r2SCAN+SOC gives a (112̄0)-oriented surface of KTlCl₂ (R3m, No. 160) (t_film = 8.7 Å) (remark: doubtful: it includes the strain energy of another functional's geometry) a surface energy per unit area of 0.2 J m-2.
PET-OMAD-S (machine-learned potential) gives Zr₂NbRh (P4/mmm, No. 123) (remark: doubtful: the cell is unstable against strain in DFT) an arithmetic mean of the Voigt and Reuss shear moduli of 38.79 GPa, a polycrystalline Young's modulus (Hill) of 106.3 GPa, a C11 of 180.1 GPa, a C12 of 141.7 GPa, a C13 of 96.14 GPa and a C33 of 200.5 GPa.
PBEsol gives a (010)-oriented film of MoCr (thickness ≈ 11 Å, indexed as {110} in the underlying cubic cell) a density of states N(E) averaged over approximately EF ± 0.2 eV of 0.953 states/eV per atom.
r²SCAN gives HfTi₅AlC₃ (R3m, No. 160) a density of states N(E) averaged over approximately EF ± 0.4 eV of 0.466 states/eV per atom.
r²SCAN predicts that a substitutional H impurity at the O site (H_{O}) (6-fold site) in Ca₂Ga₂O₅ (Ima2, No. 46) (1 of 20 replaced) has an a of 14.69 angstrom, a lattice parameter b of 5.595 angstrom, a c lattice constant of 5.347 angstrom, an average distance from the dopant site to its 2 nearest neighbors of 1.955 angstrom and a relative change in volume per atom of 1.089 %.
HSE03 gives a neutral Ga vacancy (V_{Ga}) in MnGa₂SbO₈ (Cmmm, No. 65) (24-site supercell) a total spin magnetic moment of the cell of 1 Bohr magnetons and a maximum spin magnetic moment on a single atom of 2.527 Bohr magnetons.
HSE06+D3 predicts that a two-dimensional crystal of InGa₂Te₃ (C2/m, No. 12) (2-layer) has a cleavage energy Ecl of 0.2 J m-2.
HSE06 predicts that a substitutional Sc impurity at the Zn site (Sc_{Zn}) (site 2 of 2) in 4H-zinc sulfide (1 of 16 replaced) (remark: doubtful) has a total spin magnetic moment of the cell of 0.500 Bohr magnetons and a maximum spin magnetic moment on a single atom of 0.271 Bohr magnetons.
r²SCAN predicts that N substituting for O (next to 2 Hf and 1 Mn) in HfMnO4 (P2/c) (1 in 16) (remark: not the ground state) has a total spin magnetic moment of the cell of 11 Bohr magnetons and a maximum spin magnetic moment on a single atom of 2.577 Bohr magnetons.
HSE06+D3(BJ) gives neutral interstitial Sn (Snᵢ) in Sn₂Se₃ (tin sesquiselenide) (R3̄m, No. 166) (35-site supercell) a density of states N(E) averaged over approximately EF ± 0.4 eV of 0.381 states/eV per atom.
LDA gives a neutral As vacancy (site 4 of 7) in In3Al4As7 (Cm) (42-atom cell, from the pure elements) (remark: doubtful: it includes the strain energy of another functional's geometry) an E_form of 3.7 eV.
PET-MAD-S 1.6 (machine-learned potential) predicts that V₅Pd₇ (C2/m, No. 12) has an E_f of -0.2 eV atom⁻¹.